Computed values

r2SCAN run on Sr2MnRh4Sn3 (#115) finished: states at the Fermi level = 0.43 per eV per atom
r²SCAN+rVV10 run on C12H16AuS8 (#1) finished: absorption of a small sphere in water (400 to 700 nm) = 1.3 μm²/μm³, absorption of a small sphere in water (700 to 1350 nm) = 0.93 μm²/μm³
r²SCAN+rVV10 run on C15H12BrClN2O3 (#9) finished: hole mass (along b) = 18 m_e, hole mass (at 2° from [101]) = 21 m_e
r2SCAN run on Pt2Si3 (P63/mmc) finished: interband ε2 (3 eV) = 12, interband ε2 (5 eV) = 7.3
r2SCAN run on LaAgZn3 (#63) finished: mean Bader charge (La) = 1.53 e, mean Bader charge (Ag) = -0.70 e, mean Bader charge (Zn) = -0.28 e
r²SCAN shifted to the HSE06 gap run on La2MgZrO6 (#148) finished: refractive index at 589 nm (across c) = 2.09, refractive index at 589 nm (along c) = 2.01
r²SCAN+U run on Sr3LaCr2O8 (#38) finished: distance to the next valence band of its spin = 0.22 eV
HSE06 run on La3RhO6 (R-3) finished: calculated band gap = 3.27 eV
r²SCAN+rVV10 run on Sc2TeSe2 (#71) finished: mean Bader charge (Sc) = 1.77 e, mean Bader charge (Te) = -1.12 e, mean Bader charge (Se) = -1.21 e
r2SCAN run on MnFeCo2 (#44) finished: field gradient Vzz (Mn) = 0.44 ×10²¹ V/m², field gradient's asymmetry (Mn) = 0.45, quadrupole coupling size (Mn) = 3.51 MHz, highest NQR line (Mn) = 1.02 MHz, field gradient Vzz (Fe) = -0.52 ×10²¹ V/m², field gradient's asymmetry (Fe) = 0.59
r2SCAN run on Ti9InGa2 (#123) (remark: metallic, and in good metals electrons carry most of the heat) finished: bulk over shear modulus = 1.77, longitudinal sound speed = 5.87 km/s, transverse sound speed = 3.33 km/s, mean sound speed = 3.70 km/s, Debye temperature = 430 K, minimum lattice thermal conductivity = 1.1 W/(m K)
r2SCAN run on MnFe3Al4 (#123) finished: interband ε2 (3 eV) = 15, interband ε2 (5 eV) = 12